Calculated properties

* CoCr8 [No. 139]: r2SCAN + spin-orbit coupling magnetocrystalline anisotropy energy per unit volume -0.085 MJ/m³, magnetocrystalline energy -0.0067 meV per magnetic atom
* RbFe2AuBr8 [P-1]: r2SCAN+U+rVV10 electron effective mass mn* (density of states) 13 m₀, effective DOS Nc (T = 300 K) 1.1e+21 cm^-3, energy difference from the first conduction band to the next with the same spin 0.00 eV, mh* 9.1 m₀, valence-band density-of-states effective mass 6.0 m₀, hole effective density of states (Nv) at 300 K 3.6e+20 cm^-3
* CsNpP2O8 [No. 147], at 300 K: DFT-r2SCAN frequency at 90% cumulative lattice thermal conductivity for 100 nm grains 384 1/cm
* MnFe6P4 [P-6m2]: r2SCAN + spin-orbit coupling magnetocrystalline anisotropy energy per unit volume 0.84 MJ/m³, magnetocrystalline energy 0.094 meV per magnetic atom, anisotropy field Ba 1.7 T, κ (magnetic hardness) 0.84, upper bound on (BH)_max 294 kJ/m³
* AuPt2Mg3Sc3 [No. 189], 197Au Mössbauer parameters: DFT-r2SCAN Au quadrupole splitting 1.45 mm/s, electric field gradient Vzz at Au 13.7 ×10²¹ V/m², EFG asymmetry parameter η at the Au site 0.00
* bismuth dioxide [No. 15], (20-1) facet, terminated by a half-occupied layer of Bi over 2 O, from the bulk band edges: DFT-r2SCAN E_vac − E_CBM 3.83 eV
* NASICON-type RbSn2P3O12, tin-site aluminum (Al_Sn), site 6c at 0 0 0.15, in the growth that favours it most: r2SCAN with HSE06 band edges (remark: further charges may be stable) formation energy (EF = Eg/2) 0.72 eV
* AuGe [Fddd], 197Au Mössbauer spectrum: DFT-r2SCAN Au quadrupole splitting 0.99 mm/s, electric field gradient Vzz at Au 9.35 ×10²¹ V/m², EFG asymmetry parameter η at the Au site 0.10
* In2BaO4 [No. 14]: r2SCAN + spin-orbit coupling intrinsic Seebeck coefficient along the direction of highest electrical conductivity at 900 K -588 μV K⁻¹, intrinsic thermopower along the second most conductive direction at 900 K -1052 μV K⁻¹, zero-doping Seebeck coefficient at 900 K in the third most conductive principal direction -1056 μV K⁻¹
* GaAuBa4 [No. 123]: r2SCAN+rVV10 EFG asymmetry parameter η at the Ga site 0.00
* CsAuCmTe3 [Cmcm]: r2SCAN+rVV10 Au quadrupolar coupling magnitude 116 MHz, highest nuclear quadrupole resonance frequency of gold 61.3 MHz
* RhNi2Co5 [No. 59]: r2SCAN + spin-orbit coupling local orbital moment on Rh for spin quantisation along the a axis 0.054 Bohr magnetons, Rh orbital moment for magnetization along the c axis 0.059 Bohr magnetons
* Pbca ZnSb(010) on I41/amd BaCu2O2(112): r2SCAN+rVV10 with HSE06 band edges valence band step from the substrate to the film 1.58 eV, conduction band step from the substrate to the film -0.43 eV
* glassy Sn33.33O66.67, tin-site manganese (Mn_Sn): DFT-HSE06 (remark: this method missed its lab check; a learned potential made the glass) standard deviation of the vertical -1 → 0 trap level above the valence band edge, taken over sites 0.36 eV, standard deviation of the vertical -2 → -1 trap level above the valence band edge, taken over sites 0.57 eV
* CrGeOS [No. 1]: DFT-r2SCAN mean atomic volume 17.6 Å^3/atom
* MnPt2Cu [P4/mmm]: r2SCAN + spin-orbit coupling Mn orbital moment for magnetization along the c axis 0.032 Bohr magnetons, Pt orbital moment for magnetization along the c axis -0.003 Bohr magnetons, local orbital moment on Mn for spin quantisation along the a axis 0.036 Bohr magnetons, local orbital moment on Pt for spin quantisation along the a axis -0.004 Bohr magnetons